Simulation summary

Task: estimate the PET-OMAD-S (machine-learned potential) result for half-Heusler NbCoSb (+0.8% biaxial strain in the (001) plane).
Answer: lowest optical phonon at the zone centre (negative if imaginary) 182.8 cm⁻¹

Task: estimate the PBE+D3(BJ) result for Mo1 S3 Se3 W2 in Cm, no. 8.
Answer: shortest distance from Se to its first shell of neighbours 2.526 Å and longest distance from Se to its first shell of neighbours 2.536 Å

Task: estimate the GGA-PBE result for Sr2HfTiO6 in P4/mmm (+1.5% uniaxial strain along [110]).
Answer: energy relative to the unstrained cell 2.298 meV/atom and uniaxial stress, positive in tension 3.987 GPa

Task: estimate the GGA-PBE result for YCoAl9 in P63/mmc.
Answer: lattice constant a 7.476 Å and lattice constant c 7.940 Å